Simulation summary

At the rev-vdW-DF2 level, the elementary step cyclo[CH$_2$CH$_2$CH$_2$CH$_2$CH$_2$CH]* → cyclo[CH$_2$CH$_2$CH$_2$CH$_2$CHCH]* + H* on the Ru(10$\bar{1}$5) surface (remark: this method missed its lab check) shows an energy barrier for the surface reaction from the adsorbed initial state of 0.10 eV. At the rev-vdW-DF2 level, the reaction Mo(CH3)Cl* → MoCl* + CH3* on Mo(110) (remark: this method missed its lab check) shows an energy barrier for the surface reaction from the adsorbed initial state of 0.81 eV.